1. cubic aluminum phosphide: PBE mean electron effective mass 0.33 m_e
2. orthorhombic HgGa2S4 (mercury thiogallate) (Aem2): GLLB-SC mean electron effective mass 0.22 m_e
3. Ga5AlN6 (R3): PBEsol+D3(BJ) mean electron effective mass 0.20 m_e
4. tetragonal Sr2AlTaO6 (strontium aluminum tantalate) (P4/mmm), (001) in-plane biaxial strain of +0.5%: r²SCAN (remark: doubtful) mean electron effective mass 0.44 m_e
5. tetragonal Th2N2Se (I4/mmm): mBJ mean electron effective mass 1.01 m_e
6. orthorhombic ordered AlAs0.75Sb0.25 (Amm2): PBE+D3 mean electron effective mass 0.13 m_e
7. orthorhombic ordered Hf0.5Zr0.5O2 (Pmmn), uniaxially strained by +1% along [100]: LDA mean electron effective mass 0.83 m_e
8. trigonal ordered InSe0.75S0.25 (P3m1), ordered P3m1 structure with 0% unlike-atom pairs: PBE+D3 mean electron effective mass 0.08 m_e
9. tetragonal PbSrTi2O6 (P4/mmm), under 5 GPa: revPBE (remark: doubtful) mean electron effective mass 0.63 m_e
10. hexagonal BN (boron nitride) (P-6m2), +4.5% (0001) biaxial strain, out-of-plane dimension fixed: r²SCAN+rVV10 (remark: doubtful) mean electron effective mass 0.80 m_e
11. tetragonal SrCaPbTiO6 (I-4), (001) in-plane biaxial strain of -0.75%: PBEsol mean electron effective mass 0.42 m_e
12. orthorhombic SiO2 (silica) (Fddd), (001) in-plane biaxial strain of -0.5%: PBEsol mean electron effective mass 0.52 m_e; vs measured: SiO2 (amorphous): electron mass = 0.5 m_e (film, tunnelling effective mass, thermally grown thin oxide, Fowler-Nordheim tunnelling)
13. rhombohedral ScGa2AlO6 (R3): PBEsol mean electron effective mass 0.36 m_e
14. GeSc4Te7 (P-3m1): PBE mean electron effective mass 0.58 m_e
15. PbSi4C5 (R3m), +2.4% biaxial strain in the (0001) plane: GFN1-xTB (tight binding) mean electron effective mass 0.43 m_e
16. NaReO4 (I41/amd): PBEsol mean electron effective mass 3.04 m_e
17. Mg2Sc2AlGaO8 (Pm): PBEsol mean electron effective mass 0.44 m_e
18. CO2 (P6222): PBEsol mean electron effective mass 1.17 m_e
19. monoclinic ordered Mg0.375Zn0.625S (Pm): LAK mean electron effective mass 0.25 m_e
20. rhombohedral Ga5AlAs6 (R3): PBE+D4 mean electron effective mass 0.03 m_e
21. tetragonal ordered PbHf0.5Zr0.5O3 (P4/mmm): mBJ (remark: doubtful) mean electron effective mass 0.35 m_e
22. monoclinic ZrPtS4 (P2/m), (100) in-plane biaxial strain of -3%: PBE+D3(BJ) (remark: doubtful) mean electron effective mass 0.64 m_e
23. monoclinic ordered MoS0.25Se1.75 (Pm), +3% (001) biaxial strain, out-of-plane dimension fixed: r²SCAN+D3(BJ) mean electron effective mass 0.63 m_e
24. monoclinic TiCl4 (titanium tetrachloride) (P2/c): PBE+D3(BJ) (remark: doubtful) mean electron effective mass 3.77 m_e